Task: estimate the HSE06 hybrid DFT result for the platinum interstitial in ordered Ga0.875Al0.125As in No. 216 (ordered phase of the alloy).
Answer: Pt–Ga nearest-neighbour bond length for charge 0 2.42 Å